DFT results

HfO2 (Pca21), F on O's site next to Y on Hf's site, in its lowest form at each charge by DD-r2SCAN (remark: not checked against measurements) => relaxation volume in charge state 0 6.6 Å³, biaxial strain coefficient of the formation energy, (001) plane, tensile strain positive, charge state q = 0 -122 meV/%, dE_f/dε (uniaxial stress ∥ [100], tensile ε > 0, q = 0) -39 meV/%
4H-SiC (#186), nearest-neighbor N_i–S_C pair, lowest-energy configuration for each charge state by HSE06 hybrid DFT (remark: not checked against measurements) => defect relaxation volume in charge state +1 at EF = E_VBM 19.0 Å³, defect relaxation volume in charge state +1 at EF = E_CBM 19.4 Å³, formation energy shift per percent of tensile biaxial (001) strain, q = +1, at EF = EV -700 meV/%, lowest slope of formation energy vs. tensile strain among defect orientations, uniaxial stress along [100], charge +1, Fermi level at the valence band maximum -364 meV/%, maximum strain derivative of the defect formation energy over orientations, uniaxial tension along [100], charge state +1, Fermi level at the VBM -120 meV/%